Calculated properties

Q: What does r²SCAN+rVV10 give for RbTaB6O12 (R3)?
A: The mass density is 3.46 g cm⁻³, the energy above the convex hull of competing phases is 61 meV/atom and the energy of cohesion is 6.73 eV/atom.